DFT results

* MnTe5 in P2/m: r²SCAN ΔHf -0.1 eV/atom